Calculated properties

1. Cs<sub>2</sub>KCeI<sub>6</sub> (Fm-3m): PBEsol f-electron excitation energy to the unoccupied bands in the Hubbard-I approximation 3.6 eV
2. Lu<sub>5</sub>Os<sub>3</sub>Ir<sub>8</sub>B<sub>2</sub> (C2/m), without spin polarization: r²SCAN volumetric mass density 17.34 g/cm^3, cohesive energy 7.10 eV/atom, DOS(E<sub>F</sub>) 0.694 per eV per atom
3. EuZrSe<sub>3</sub> (Pnma): r²SCAN E<sub>f</sub> -1.87 eV/atom
4. schafarzikite (FeSb<sub>2</sub>O<sub>4</sub>): r2SCAN+rVV10 net magnetization 0.00 Bohr magnetons per atom